Simulation summary

Q: What does PBEsol give for LaNi2SiGe (I4mm)?
A: The DOS within ~0.2 eV of E_F is 0.781 states/eV per atom.

Q: What does PBE give for a (11-20)-oriented PdNi2 surface (P-3m1) (6.6 Å thick film)?
A: The DOS within ~0.2 eV of E_F is 1.776 states/eV per atom, the degree of spin polarisation around E_F is -74.54 % and the maximum spin magnetic moment on a single atom is 0.850 μB.

Q: What does PBEsol give for a (110)-oriented ordered Ba0.1Sr0.1Ca0.8 surface (P4/m) (6.2 Å thick film) (remark: doubtful)?
A: The DOS within ~0.2 eV of E_F is 1.345 states/eV per atom.

Task: estimate the PBE result for a (110)-oriented CoNi3B2 surface (Fmm2) (3.6 Å thick film).
Answer: DOS within ~0.2 eV of E_F 0.913 states/eV per atom, degree of spin polarisation around E_F -45.72 % and maximum spin magnetic moment on a single atom 1.222 μB

Q: What does r²SCAN give for a thin film exposing the (110) face of NiPd (film thickness ~8 Å, {100}-oriented with respect to the parent cubic axes)?
A: The DOS within ~0.2 eV of E_F is 1.198 states/eV per atom, the degree of spin polarisation around E_F is -74.57 % and the maximum spin magnetic moment on a single atom is 1.058 μB.

Task: estimate the LDA result for a (0001)-oriented CoNi3 surface (P63/mmc) (6.0 Å thick film).
Answer: DOS within ~0.2 eV of E_F 1.538 states/eV per atom, degree of spin polarisation around E_F -73.54 % and maximum spin magnetic moment on a single atom 1.750 μB

Q: What does r2SCAN+rVV10 give for a (100)-oriented ordered PdSn0.5Ge0.5 surface (Pmn21) (5.4 Å thick film) (remark: doubtful)?
A: The DOS within ~0.2 eV of E_F is 0.442 states/eV per atom.

Task: estimate the PBE result for a (11-20)-oriented HfWN2 surface (P-6m2) (8.8 Å thick film).
Answer: DOS within ~0.2 eV of E_F 0.475 states/eV per atom

Q: What does PBEsol give for Ta2VC3 (I4/mmm)?
A: The DOS within ~0.2 eV of E_F is 0.392 states/eV per atom.

Task: estimate the revPBE result for a (11-20)-oriented CuFeOSe surface (P3m1) (7.0 Å thick film) (remark: not the ground state; doubtful).
Answer: DOS within ~0.2 eV of E_F 0.454 states/eV per atom and degree of spin polarisation around E_F 17.32 %

Q: What does PBEsol give for a (111)-oriented K surface (Im-3m) (12.0 Å thick film) (remark: doubtful)?
A: The DOS within ~0.2 eV of E_F is 0.879 states/eV per atom.

Q: What does r²SCAN give for a (110)-oriented Heusler LiAg2In surface (Fm-3m) (7.1 Å thick film) (remark: doubtful: the cell's symmetry or starting geometry may have kept it from a lower structure)?
A: The DOS within ~0.2 eV of E_F is 0.455 states/eV per atom.